DFT results

| Formula | Symmetry | Functional | Result |
|---|---|---|---|
| Rb4LiCu3F12 | I4/mmm | r2SCAN | m* of holes parallel to the (001) plane 0.64 m_e; c-axis hole effective mass 4.6 m_e |
| Sr2UNpO6 | P21/c | r2SCAN+U | hole effective mass at 5° from the normal to the bc plane 4.7 m_e; hole effective mass at 5 degrees from the crystallographic c direction 5.5 m_e; hole mass along the b-axis 10 m_e |
| SnB4S7 | Pmn21 | r2SCAN | hole mass along the b-axis 0.52 m_e; c-axis hole effective mass 0.94 m_e; hole effective mass along a 0.98 m_e |
| BaCr2Nb2O11 | C2 | r2SCAN+U | hole eff. mass (15° from a) 6.1 m_e; hole mass along the b-axis 18 m_e; mh* (15° from c*) 25 m_e |
| Hg4CdF10 | I4/m | r2SCAN | m* of holes parallel to the (001) plane 9.5 m_e; c-axis hole effective mass 8.4 m_e |
| C18H24MgN2O10 | P-1 | r2SCAN+rVV10 | hole effective mass along a 1.2 m_e; effective hole mass at 14 degrees from the direction perpendicular to the a–c plane 23 m_e |
| Tm2SiI2 | R-3m | r2SCAN+rVV10 | m* of holes parallel to the (001) plane 0.55 m_e; c-axis hole effective mass 9.6 m_e |
| LiBrF4 | C2/c | r2SCAN | mh* (22° from c*) 9.7 m_e; hole mass along the b-axis 12 m_e; effective mass of holes at an angle of 3° to [10−1] 16 m_e |
| KLaSiS4 | P21 | r2SCAN+rVV10 | hole mass along the b-axis 0.31 m_e; hole effective mass along a 13 m_e |
| RbAg2Br3 | Cmcm | r2SCAN+rVV10 | hole effective mass along a 0.76 m_e; hole mass along the b-axis 2.1 m_e; c-axis hole effective mass 6.1 m_e |
| C13H14O3S | P-1 | r2SCAN+rVV10 | effective hole mass along a direction 7 degrees from the crystallographic b axis 2.8 m_e; hole eff. mass (8° from a) 17 m_e |
| MnGe2O6 | P42/mnm | r2SCAN+U | m* of holes parallel to the (001) plane 1.3 m_e; c-axis hole effective mass 1.9 m_e |
| Tl2UPu2S6 | C2/m | r2SCAN+rVV10 | hole effective mass along a 0.80 m_e; hole mass along the b-axis 2.3 m_e; hole effective mass perpendicular to the ab plane 19 m_e |
| orthorhombic Pr2NiO4 | Cmce | r2SCAN+U | hole effective mass along a 0.57 m_e; c-axis hole effective mass 0.91 m_e |
| CsKHfO3 | Cmcm | r2SCAN | c-axis hole effective mass 0.99 m_e; hole effective mass along a 14 m_e; hole mass along the b-axis 39 m_e |
| SrCuPuSe3 | Cmcm | r2SCAN+rVV10 | c-axis hole effective mass 0.51 m_e; hole effective mass along a 1.0 m_e; hole mass along the b-axis 4.2 m_e |